## MnRhIr (Pnma)
DFT (r2SCAN) results
calculated band gap: 0.00 eV

## KMgAlF6 (P4mm)
hybrid DFT (HSE06) results
calculated band gap: 8.32 eV